Simulation summary

Calculations on Rb₃YCl₆ in R-3 (constrained to the Rb₃LaCl₆ lattice) with r2SCAN yield a lowest optical phonon frequency at Γ (imaginary shown as negative) of 51.61 cm⁻¹.

With MS-PBEl, we obtain for ScAlB2N4 in Pm a reciprocal of the direction-averaged inverse hole effective mass of 1.328 m₀.

With BEEF-vdW, we obtain for ordered Pb₂CdSe₂.₅Te₀.₅ in P-3m1 a reciprocal of the direction-averaged inverse hole effective mass of 0.268 m₀.

Calculations on CdPt5P in P4/mmm with TM yield a N(E) within ~0.2 eV of E_F of 0.433 states/eV per atom.

Calculations on Ba2Ag5BiS6 in C2/m with r2SCAN+D3(BJ)-ATM yield a conduction-band effective mass of 0.60 m₀.

Calculations on SrInB₂O₆ in R-3 with HSE06 (remark: without LO-TO splitting) yield a highest phonon wavenumber at q = 0 (without LO–TO splitting) of 1266 cm⁻¹.

Calculations on KLaIn₂Br₆ in R3 (constrained to the KYIn₂Br₆ lattice) with HISS+SOC yield a calculated smallest direct gap of 4.266 eV.

Calculations on CaPdAuZn in R3m with HSE06 yield a formation energy per atom of -0.6 eV per atom.

Calculations on CdAl₂GeN₄ in I-42m with r2SCAN yield a lowest optical phonon frequency at Γ (imaginary shown as negative) of 159.5 cm⁻¹, an average lattice thermal conductivity at room temperature of 56.29 W/m·K, a κ_ph(300 K) perpendicular to the c axis of 59.86 W/m·K and a mean κ_lat of the monoisotopic crystal at room temperature of 61.29 W/m·K.

Calculations on BaSiS3 in C2/m with revM11 yield a calculated smallest direct gap of 9.063 eV.

Calculations on MnFeNiGa in F-43m (external pressure of 10 GPa) with PBEsol+SOC yield a N(E) within ~0.2 eV of E_F of 0.615 states/eV per atom, a max. atomic spin moment m_s of 2.694 μB and a maximum absolute local orbital moment of 0.021 μB.

Calculations on Pd₅CdSe in P4/mmm with LDA yield a N(E) within ~0.2 eV of E_F of 0.300 states/eV per atom.

Calculations on LaAgOSe in P4/nmm (under uniaxial strain of +2% in the [001] direction, other dimensions fixed) with HSE06 yield a calculated smallest direct gap of 2.116 eV, a strain energy per atom of 2.111 meV per atom and a longitudinal stress in uniaxial tension (+) or compression (−) of 1.671 GPa.

With r2SCAN+rVV10, we obtain for LiTlHfF₆ in P312 a reciprocal of the direction-averaged inverse hole effective mass of 1.428 m₀.

Calculations on β-KrF₂ (external pressure of 1 GPa) with BEEF-vdW yield a mean atomic volume of 21 A^3/atom.

Calculations on ZrIr₂Pd in P4/mmm with HSE12s (remark: without LO-TO splitting) yield a highest phonon wavenumber at q = 0 (without LO–TO splitting) of 220 cm⁻¹.

With BEEF-vdW, we obtain for Na₂Pd₃ in Immm a mean atomic volume of 22 A^3/atom.

Calculations on C49 HfGe₂ (+1% uniaxial strain parallel to [001]) with PBEsol (remark: without LO-TO splitting) yield a highest phonon wavenumber at q = 0 (without LO–TO splitting) of 236 cm⁻¹.

With PBEsol, we obtain for MgCu2Ga in P4/mmm (+3.6% shear strain between [100] and [001]) a N(E) within ~0.2 eV of E_F of 0.272 states/eV per atom, an average band velocity magnitude at E_F of 10.64 10⁵ m/s, a strain energy per atom of 3.633 meV per atom and a stress in shear of 2.359 GPa.

With HISS, we obtain for Rh₂PtCuAl₄ in R-3m a lowest optical phonon frequency at Γ (imaginary shown as negative) of 80.62 cm⁻¹.

With PET-OMat-S (machine-learned potential), we obtain for NiPt₃Cu₈ in P-3m1 a mean atomic volume of 13 A^3/atom.

Calculations on ordered Cd₀.₄Hg₀.₄Zn₀.₂S in R3m with Stillinger-Weber (force field) yield a Voigt–Reuss–Hill shear modulus of 32.51 GPa, a VRH-averaged elastic modulus E of 84.80 GPa, a stiffness matrix element C11 of 120.8 GPa, a stiffness matrix element C12 of 48.82 GPa, a stiffness matrix element C13 of 46.74 GPa and a stiffness matrix element C33 of 123.7 GPa.

With PBEsol, we obtain for SrAgIn in Imm2 ((001) plane strained biaxially by -0.75%) a lowest optical phonon frequency at Γ (imaginary shown as negative) of 64.48 cm⁻¹.

Calculations on TaZrCrRu in P4mm with BEEF-vdW yield a calculated energy band gap of 0.0 eV.